First-principles data

We ran DFT-r2SCAN on tetragonal Zr2Cu and found that its per-atom electron population of the occupied Zr(4d) states is 3.2, its occupied Zr 4d band centre relative to E_F is -1.71 eV, its per-atom electron population of the occupied Cu(3d) states is 9.7 and its occupied Cu 3d band centre relative to E_F is -3.49 eV.
We ran r²SCAN+rVV10 on monoclinic Ba3B2S6 (C2/c, monoclinic) and found that its m_e* at 10° from [101] is 0.68 m_0, its effective mass of electrons along the crystallographic b axis is 1.2 m_0 and its m_e* at 12° from [10−1] is 1.3 m_0.
We ran DFT-r2SCAN on tetragonal Rh5Pt4 (I4/mmm, tetragonal) and found that its (ρλ)_max (worst transport axis) is 4.63 ×10⁻¹⁶ Ω m² and its transport spin polarization P_t is 8 %.
When monoclinic Ta3Nb6W (P2_1/m, monoclinic) is calculated with DFT-r2SCAN, the Bader partial charge averaged over Ta sites is -0.10 e, the Bader partial charge averaged over Nb sites is 0.20 e and the Bader partial charge averaged over W sites is -0.89 e.
When Sr4Te2SeS (P2/m) is calculated with DFT-HSE06, the calculated bandgap energy is 2.5 eV.
We ran DFT-r2SCAN on orthorhombic ScNiSi2 (Cmcm, orthorhombic) and found that its bare conduction-electron plasma energy E_p is 4.59 eV, its lowest principal unscreened plasma frequency is 3.67 eV, its position of the lowest plasmon resonance is 17.96 eV, its opaque-surface solar absorptance α_sol is 46 %, its fraction of daylight transmitted by a 10-nm-thick film is 24 % and its spectral width of the indefinite-permittivity range is 0.00 eV.
We ran DFT-r2SCAN on HfMnP (P-62m) and found that its density of states at the Fermi level with spin-orbit coupling is 0.43 per eV per atom and its atomization energy per atom with SOC is 5.22 eV/atom.
When orthorhombic LaZn3P3 (Pnma, orthorhombic) is calculated with DFT-r2SCAN, the Bader partial charge averaged over La sites is 1.74 e, the Bader partial charge averaged over Zn sites is 0.62 e and the Bader partial charge averaged over P sites is -1.20 e.
We ran DFT-r2SCAN on tetragonal Y4ScMg5 (P4/mmm, tetragonal) and found that its Bader partial charge averaged over Y sites is 1.00 e, its Bader partial charge averaged over Sc sites is 0.87 e and its Bader partial charge averaged over Mg sites is -0.98 e.
We ran DFT-r2SCAN on cadmium chlorapatite (Cd5(PO4)3Cl) and found that its Pugh ratio (K/G) is 2.87, its longitudinal speed of sound is 5.18 km s⁻¹, its shear sound velocity is 2.52 km s⁻¹, its mean sound velocity v_m is 2.84 km s⁻¹, its θ_Debye is 362 K and its κ_ph,min is 1.0 W/(m·K).
We ran DFT-r2SCAN on Sr4ScIn5 (P4/mmm) and found that its reflectivity at 450 nm is 54 %, its reflectivity at 550 nm is 58 %, its reflectivity at 633 nm is 60 % and its reflectivity at 650 nm is 60 %.
When orthorhombic La2EuRhPt2Pb3 (Amm2, orthorhombic) is calculated with DFT-r2SCAN, the volume is 24 Å3/atom.